1. the reaction MoI* → Mo* + I* on Mo(110) precovered with 14.3 Si per nm², 1.12 nm² cell: rev-vdW-DF2 (remark: this method missed its lab check on clean surfaces' barriers; the surface itself rearranges; the layer rearranges into a higher form than its reference, and a lower one may exist; the top lies below the separated reactants or products) reverse reaction barrier with respect to separately adsorbed products -0.12 eV, change in transition-state energy from the clean surface, with both energies relative to the gas 0.02 eV